{"formula": "Co2AsI", "sg": "P-6m2", "xc": "MACE-MPA-0 (machine-learned potential)", "E_form [eV atom⁻¹]": 0.08}
{"formula": "CrGeTe2", "sg": "Pnnm", "xc": "LDA", "E_form [eV atom⁻¹]": 0.14}
{"formula": "LaIrSi3", "sg": "I4mm", "xc": "SevenNet-0 (machine-learned potential)", "E_form [eV atom⁻¹]": -0.86}
{"formula": "Sr4ZrSn3O12", "sg": "P4/m", "xc": "PBEsol", "remark": "doubtful: it includes the strain energy of another functional's geometry", "E_form [eV atom⁻¹]": -2.65}
{"formula": "A-type Y2O3", "sg": "P-3m1", "xc": "r2SCAN+D3(BJ)-ATM", "E_form [eV atom⁻¹]": -3.88, "measured": "Y2O3 (Ia-3): formation enthalpy = -440 kcal/mol (298 K)"}
{"formula": "LaNbN2Cl2", "sg": "R3m", "xc": "PET-OMat-S+D3(BJ) (machine-learned potential)", "E_form [eV atom⁻¹]": -1.60}
{"formula": "In3Sb3SeTe4S4", "sg": "Cm", "xc": "MACE-MPA-0+D3(BJ) (machine-learned potential)", "E_form [eV atom⁻¹]": -0.35}
{"formula": "NiAuIn2", "sg": "C2/m", "xc": "r²SCAN", "E_form [eV atom⁻¹]": -0.20}
{"formula": "Cs2LiGaF6", "sg": "P-3m1", "xc": "PET-MAD-S 1.6 (machine-learned potential)", "E_form [eV atom⁻¹]": -3.11}
{"formula": "WGeSi", "sg": "I4mm", "xc": "optB88-vdW", "remark": "doubtful: it includes the strain energy of another functional's geometry", "E_form [eV atom⁻¹]": 0.14}
{"formula": "Hf3ZrW2N6", "sg": "R3", "xc": "SevenNet-0 (machine-learned potential)", "E_form [eV atom⁻¹]": -1.02}
{"formula": "AlGaF6", "sg": "R-3", "xc": "PET-MAD-S 1.6 (machine-learned potential)", "E_form [eV atom⁻¹]": -3.40}